{"formula": "baddeleyite-type hafnium oxide", "case": "(001) surface plane, 10.4 Å film", "xc": "DFT-PBE", "remark": "doubtful: the cells may differ in a second way, such as a distortion that only some of them made, so their differences needn't come from the stated change", "EA [eV]": 2.79, "measured": "HfO2 (phase not stated): electron affinity 2.5 eV"}
{"formula": "trigonal ordered ZnSe₀.₅Te₀.₅", "sg": "P3m1, no. 156", "case": "(112̄0) surface plane, 4.2 Å film", "xc": "DFT (LDA)", "EA [eV]": 3.12}
{"formula": "orthorhombic NbMo intermetallic", "sg": "Cmmm, no. 65", "case": "(010) surface plane, 13.6 Å film", "xc": "PET-OMat-S (machine-learned potential)", "surface energy [J m-2]": 2.38}
{"formula": "monoclinic Na₄Ni₂AlGaF₁₄", "sg": "C2/m, no. 12", "xc": "optB88-vdW", "remark": "not the ground state; doubtful: it includes the strain energy of another functional's geometry", "formation energy per atom [eV per atom]": -2.83}
{"formula": "monoclinic Sr₂Pb₂Bi₂AsCl₃", "sg": "Cm, no. 8", "xc": "DFT (LDA)", "remark": "doubtful: the gap is so narrow that the bands may be inverted", "harmonic mean of the directional hole effective masses [m_0]": 0.236}
{"formula": "orthorhombic tungsten titanium oxide (WTi₃O₈)", "sg": "Cmmm, no. 65", "xc": "DFT-PBEsol", "cell length a [angstrom]": 6.540, "b-axis length [angstrom]": 6.657, "lattice parameter c [angstrom]": 5.857}
{"formula": "hexagonal Ni₂CuIn intermetallic", "sg": "P6̄m2, no. 187", "xc": "PET-OMat-S (machine-learned potential)", "stiffness matrix element C44 [GPa]": 34.12, "highest Γ-point phonon frequency of the simulation cell [cm⁻¹]": 303.6, "Poisson's ratio from the Hill-averaged bulk and shear moduli": 0.341, "polycrystalline longitudinal elastic wave velocity v_l [km s⁻¹]": 4.654, "transverse sound velocity v_t of the polycrystalline aggregate [km s⁻¹]": 2.288, "elastic Debye temperature θ_D [K]": 306.8}
{"formula": "orthorhombic tantalum niobium silicide (Ta₂NbSi₆)", "sg": "C222, no. 21", "case": "(001) surface plane, 19.8 Å film", "xc": "DFT-r2SCAN", "work function Φ [eV]": 4.19}
{"formula": "AlIn", "sg": "P4/mmm", "xc": "DFT-r2SCAN", "D(E) averaged from about 0.4 eV below to about 0.4 eV above E_F [states/eV per atom]": 0.401}
{"formula": "KLuF4", "sg": "R-3m", "case": "neutral Lu vacancy, 24-atom cell, from the pure elements", "xc": "PET-OMat-S+D3(BJ) (machine-learned potential)", "formation energy [eV]": 17.36}
{"formula": "trigonal dititanium carbide", "sg": "R3̄m, no. 166", "case": "(112̄0) surface plane, 7.6 Å film", "xc": "DFT-PBE", "D(E) averaged from about 0.2 eV below to about 0.2 eV above E_F [states/eV per atom]": 1.030}
{"formula": "lacunar spinel Mo₄GaS₈", "sg": "F4̄3m, no. 216", "case": "(001) surface plane, 4.9 Å film", "xc": "DFT-PBE", "mean nearest-neighbour distance [angstrom]": 2.325, "geometric slab thickness excluding atomic radii [angstrom]": 2.855, "separation of the closest pair of atoms [angstrom]": 2.316}
{"formula": "zincblende Si₀.₅Ge₀.₅", "case": "neutral V_Ge center, 54-atom cell", "xc": "DFT-r2SCAN", "remark": "doubtful", "M_tot per cell [μB]": 0.250, "maximum site-projected spin moment [μB]": 0.020}
{"formula": "cubic TaWMoRu intermetallic", "sg": "F4̄3m, no. 216", "xc": "DFT-PBEsol", "D(E) averaged from about 0.4 eV below to about 0.4 eV above E_F [states/eV per atom]": 0.753}
{"formula": "orthorhombic titanium monoboride", "sg": "Pnma, no. 62", "case": "(010) surface plane, 7.6 Å film", "xc": "DFT-PBE", "work function Φ [eV]": 3.87}
{"formula": "orthorhombic NbWCSi", "sg": "Pmm2, no. 25", "case": "Ga_Si center, 1 in 8", "xc": "DFT-PBEsol", "cell length a [angstrom]": 2.842, "b-axis length [angstrom]": 2.862, "lattice parameter c [angstrom]": 6.613, "avg. dopant–NN distance (10 neighbors) [angstrom]": 2.784, "per-atom volume change ΔV/V_0 [%]": 0.531}
{"formula": "NaTl-type LiCd", "xc": "WC", "calculated band gap [eV]": 0.00}
{"formula": "CdHg5S5Se", "sg": "P3m1", "case": "P substituting for S (site 3 of 5), 1 in 15", "xc": "DFT-PBE", "calculated E_gap (HOMO-LUMO) [eV]": 0.000}
{"formula": "orthorhombic GaB₂As₃", "sg": "Imm2, no. 44", "case": "C_B center, 25% C", "xc": "PBE+D3(BJ)", "calculated E_gap (HOMO-LUMO) [eV]": 0.000}
{"formula": "monoclinic titanium tin selenide (TiSn₃Se₈)", "sg": "P2/m, no. 10", "case": "nanosheet, 2 layers", "xc": "r2SCAN+rVV10", "ionization potential (IP) [eV]": 6.28}
{"formula": "Ga5PAs2Sb2", "sg": "Cm", "case": "neutral Ga vacancy (site 2 of 5), 30-atom cell, from the pure elements", "xc": "DFT-PBEsol", "formation energy [eV]": 2.12}
{"formula": "triclinic lead titanate", "sg": "P1̄, no. 2", "case": "Al_Pb center, 1 in 8", "xc": "DFT-PBE", "remark": "doubtful", "M_tot per cell [μB]": 0.332, "maximum site-projected spin moment [μB]": 0.058}
{"formula": "cotunnite-type SrH2", "sg": "Pnma", "case": "(001) surface, 10.8 Å film", "xc": "HSE06@PBE", "EA [eV]": 1.03}
{"formula": "wurtzite AlN", "sg": "P63mc", "case": "(10-10) surface, 8.1 Å film", "xc": "DFT-PBE", "EA [eV]": 3.01, "measured": "AlN (wurtzite, P63mc): electron affinity 1.9 eV (298 K)"}